DFT results

BaCaAu₂ [Fm-3m, No. 225], neutral calcium on the gold site, 32-site supercell, all Δμ = 0 relative to the elemental phases by PET-MAD-S 1.6 (machine-learned potential) → formation energy 1.84 eV
Ti4TaAl5 [P2/m], neutral Al vacancy (site 1 of 3), 30-atom cell, from the pure elements by r2SCAN+SOC (remark: doubtful: it includes the strain energy of another functional's geometry) → formation energy 3.09 eV
CdHgSTe [P3m1], neutral S vacancy (site 2 of 3), 36-atom cell, from the pure elements by SevenNet-0 (machine-learned potential) → formation energy 1.34 eV
Ti2CuSn [P4/mmm], neutral Sn vacancy, 32-atom cell, from the pure elements by SOGGA11 (remark: doubtful: it includes the strain energy of another functional's geometry) → formation energy 2.64 eV
BaMgGa3 [I-4m2], neutral Ba-on-Mg antisite, 25-atom cell, from the pure elements by DFT (PBEsol) → formation energy 1.55 eV
beta-Hg [I4/mmm], neutral Hg vacancy, 32-atom cell, from the pure elements by DFT (PBEsol) → formation energy 0.27 eV
ZrPtAl [P-62c, No. 190], neutral xenon at an interstitial site, 36-site supercell, all Δμ = 0 relative to the elemental phases by hybrid DFT (HSE06) (remark: doubtful: it includes the strain energy of another functional's geometry) → formation energy 10.78 eV
Al₄PAsSb₂ [Amm2, No. 38], neutral aluminum on the antimony site, 48-site supercell, all Δμ = 0 relative to the elemental phases by PET-OMat-S (machine-learned potential) → formation energy 2.18 eV
Ga₆AsSb₅ [R3, No. 146], neutral vacancy on the gallium sublattice (site 2 of 4), 24-site supercell, all Δμ = 0 relative to the elemental phases by DFT (PBEsol) (remark: doubtful) → formation energy 1.71 eV
Mg₂AgF₅ [Cmcm, No. 63], neutral vacancy on the fluorine sublattice (site 1 of 3), 48-site supercell, all Δμ = 0 relative to the elemental phases by SevenNet-l3i5 (machine-learned potential) → formation energy 4.53 eV
Ga₄Se₃S [Pmc2₁, No. 26], neutral vacancy on the gallium sublattice (site 2 of 4), 32-site supercell, all Δμ = 0 relative to the elemental phases by GAM (remark: doubtful: it includes the strain energy of another functional's geometry) → formation energy 1.84 eV
In₄Ga₄SSe₇ [P1, No. 1], neutral vacancy on the gallium sublattice (site 1 of 4), 32-site supercell, all Δμ = 0 relative to the elemental phases by r2SCAN+D3(BJ) → formation energy 2.55 eV
InGa₄NAs₄ [Cm, No. 8], neutral indium on the gallium site (site 3 of 4), 30-site supercell, all Δμ = 0 relative to the elemental phases by PET-OMat-S (machine-learned potential) → formation energy 0.50 eV
ScRhGa5 [P4/mmm], neutral Ga vacancy (12-fold site), 28-atom cell, from the pure elements by DFT (r2SCAN) → formation energy 1.13 eV
Nb₆SnS₈ [P-3, No. 147], neutral vacancy on the sulfur sublattice (6-fold site), 30-site supercell, all Δμ = 0 relative to the elemental phases by TM (remark: doubtful: it includes the strain energy of another functional's geometry) → formation energy 3.36 eV
YWN₃ [R3c, No. 161], neutral yttrium on the tungsten site, 40-site supercell, all Δμ = 0 relative to the elemental phases by DFT (r2SCAN) → formation energy 3.49 eV